Calculated properties

We ran HSE06 ΔSCF on r²SCAN+rVV10 geometries on a surface Hf atom (bonded to 6 O and H; 1.6 Å below the adsorbate-free surface's top heavy atom; one of 2 alike) beside intact adsorbed BH3 on HfO2(-111) (monoclinic, hydroxylated, 2.3 terminal OH nm⁻² + 2.3 bridging OH nm⁻²) (coverage 0.76 per nm²) (remark: its lab check passed, but had no case like this; less sure for a transition metal in a compound) and found that its XPS chemical shift of Hf 4f7/2 from the substrate component is 0.29 eV.